Computed values

Mg2Ta2O7 (P-1), (100) surface, ending in Mg over O
functional: r2SCAN
scalar surface stress ½ Tr f (positive if tensile): -0.4 N/m

(100) K$_{2}$NaTlO$_{3}$ surface (P2$_{1}$/c, No. 14), terminated by K over Na
functional: r2SCAN
scalar surface stress ½ Tr f (positive if tensile): 0.1 N/m

(110) rutile chromium dioxide surface (P4$_{2}$/mnm, No. 136), terminated by O over Cr$_{2}$O$_{2}$
functional: r2SCAN
scalar surface stress ½ Tr f (positive if tensile): 1.6 N/m

(110) BaSrAuAs surface (F$\bar{4}$3m, No. 216), terminated by BaSrAuAs over BaSrAuAs
functional: r2SCAN+rVV10
scalar surface stress ½ Tr f (positive if tensile): 0.9 N/m

(021) Y$_{2}$Ir$_{3}$Si$_{5}$ surface (Ibam, No. 72), terminated by Y$_{2}$Ir$_{3}$Si$_{5}$ over Y$_{2}$Ir$_{3}$Si$_{5}$
functional: r2SCAN
scalar surface stress ½ Tr f (positive if tensile): 2.6 N/m

(010) CrVO4-type ferric vanadate surface, terminated by a half layer of Fe over 2 O
functional: r2SCAN+U
scalar surface stress ½ Tr f (positive if tensile): -2.3 N/m

K$_{2}$PtBr$_{4}$ (potassium tetrabromoplatinate) (P4/mmm, No. 123), (110)-oriented surface, terminated by a half layer of K over Br
functional: r2SCAN+rVV10
scalar surface stress ½ Tr f (positive if tensile): -0.1 N/m

RuO$_{3}$ (ruthenium trioxide) (P6$_{3}$22, No. 182), (0001)-oriented surface, terminated by a half layer of O over Ru
functional: r2SCAN
scalar surface stress ½ Tr f (positive if tensile): -3.1 N/m